Computed values

formula & case & functional & remark & 2D elastic constant C11 of one layer [N/m] & 2D elastic constant C12 of one layer [N/m] \\
\hline
bilayer of H-MoSTe (Te-Mo-S from the bottom) on H-MoSTe (S-Mo-Te from the bottom) sliding from AbA BcB to AbA CaC stacking & stacking notation starts at the bottom, capitals mark anions & DFT-LDA & not checked against measurements & 120.5 & 24.9 \\
WSSe (S-W-Se upward) sliding atop WSSe (Se-W-S upward) from AbA BcB to AbA CaC stacking & in-plane lattice strained +4% along both axes, site letters run upward, cations lowercase and anions uppercase & DFT-LDA & not checked against measurements & 108.0 & 21.8 \\